SrCu3O4 (space group Cmmm), -1% uniaxial strain along [010]
functional: MACE-MPA-0 (machine-learned potential)
remark: without LO-TO splitting
highest optical phonon frequency at Γ: 518 cm⁻¹

Mg6SeTe5 (space group R3), +1% biaxial strain in the (10-10) plane
functional: HSE
remark: without LO-TO splitting
highest optical phonon frequency at Γ: 274 cm⁻¹

K4NiSb2S8 (space group P-1), on the lattice of K4NiP2S8
functional: GGA-PBEsol
remark: without LO-TO splitting
highest optical phonon frequency at Γ: 394 cm⁻¹

C40 VSi2 (space group P6222), -2.4% uniaxial strain along [11-20]
functional: r²SCAN
remark: without LO-TO splitting
highest optical phonon frequency at Γ: 432 cm⁻¹

IrAg2Co3 (space group P2/m)
functional: r²SCAN
remark: without LO-TO splitting
highest optical phonon frequency at Γ: 258 cm⁻¹

GeSi5 (space group Cmc21)
functional: PET-OMAD-S (machine-learned potential)
remark: without LO-TO splitting
highest optical phonon frequency at Γ: 510 cm⁻¹

orthorhombic GeS (space group Pnma), +4.5% shear strain between [010] and [100]
functional: optB88-vdW
remark: without LO-TO splitting
highest optical phonon frequency at Γ: 312 cm⁻¹

GaVO4 (space group I41/amd), on the lattice of ScVO4
functional: r2SCAN+D3(BJ)-ATM
remark: without LO-TO splitting
highest optical phonon frequency at Γ: 843 cm⁻¹